orthorhombic BaPb₂HgF₈ (#47)
functional: r2SCAN
Vzz at the Hg nucleus: 8.21 ×10²¹ V/m²
EFG asymmetry parameter η at the Hg site: 0.31
modulus of the mercury nuclear quadrupole coupling e²Qq/h: 76.9 MHz
highest Hg NQR frequency: 39.1 MHz

cubic Sr₂Ca₆IrPd (#225)
functional: r2SCAN
Vzz at the Sr nucleus: 0.00 ×10²¹ V/m²
Vzz at the Ca nucleus: -4.24 ×10²¹ V/m²
EFG asymmetry parameter η at the Ca site: 0.00
modulus of the calcium nuclear quadrupole coupling e²Qq/h: 4.18 MHz
highest Ca NQR frequency: 0.896 MHz
Vzz at the Ir nucleus: 0.00 ×10²¹ V/m²

monoclinic Rb₂Pd₂NpTe₄ (#12)
functional: r²SCAN+rVV10
Vzz at the Rb nucleus: -2.42 ×10²¹ V/m²
EFG asymmetry parameter η at the Rb site: 0.33
modulus of the rubidium nuclear quadrupole coupling e²Qq/h: 7.80 MHz
highest Rb NQR frequency: 3.97 MHz
Vzz at the Pd nucleus: -8.03 ×10²¹ V/m²
EFG asymmetry parameter η at the Pd site: 0.90

tetragonal MgPt₂Zn₂ (#127)
functional: r2SCAN
Vzz at the Pt nucleus: -26.2 ×10²¹ V/m²
EFG asymmetry parameter η at the Pt site: 0.32

monoclinic Y₂IrGa₂ (#12)
functional: r2SCAN
Vzz at the Ir nucleus: -20.7 ×10²¹ V/m²
EFG asymmetry parameter η at the Ir site: 0.38
modulus of the iridium nuclear quadrupole coupling e²Qq/h: 408 MHz
highest Ir NQR frequency: 209 MHz

Y2PtSi2 (C2/m)
functional: r2SCAN
Vzz at the Pt nucleus: 21.8 ×10²¹ V/m²
EFG asymmetry parameter η at the Pt site: 0.32

LaIr2 (Fd-3m)
functional: r2SCAN
Vzz at the Ir nucleus: -24.9 ×10²¹ V/m²
EFG asymmetry parameter η at the Ir site: 0.00
modulus of the iridium nuclear quadrupole coupling e²Qq/h: 492 MHz
highest Ir NQR frequency: 246 MHz

Sr2IrZn3Sn4 (P-4m2)
functional: r2SCAN
Vzz at the Ir nucleus: -5.29 ×10²¹ V/m²
EFG asymmetry parameter η at the Ir site: 0.00

orthorhombic BaGdAuSe₂S (#63)
functional: r²SCAN+rVV10
Vzz at the Au nucleus: -5.52 ×10²¹ V/m²
EFG asymmetry parameter η at the Au site: 0.58
modulus of the gold nuclear quadrupole coupling e²Qq/h: 73.1 MHz
highest Au NQR frequency: 38.6 MHz

orthorhombic LaYPtAu (#38)
functional: r2SCAN
Vzz at the Pt nucleus: -26.6 ×10²¹ V/m²
EFG asymmetry parameter η at the Pt site: 0.55
Vzz at the Au nucleus: 20.2 ×10²¹ V/m²
EFG asymmetry parameter η at the Au site: 0.19
modulus of the gold nuclear quadrupole coupling e²Qq/h: 267 MHz
highest Au NQR frequency: 134 MHz

tetragonal Ag₂Au₄Sb (#139)
functional: r2SCAN
Vzz at the Ag nucleus: -0.67 ×10²¹ V/m²
Vzz at the Au nucleus: 6.31 ×10²¹ V/m²
EFG asymmetry parameter η at the Au site: 0.64
modulus of the gold nuclear quadrupole coupling e²Qq/h: 83.4 MHz
highest Au NQR frequency: 44.5 MHz

La6ScIn (P4/mmm)
functional: r2SCAN
Vzz at the Sc nucleus: -0.39 ×10²¹ V/m²
EFG asymmetry parameter η at the Sc site: 0.00
modulus of the scandium nuclear quadrupole coupling e²Qq/h: 2.09 MHz
highest Sc NQR frequency: 0.447 MHz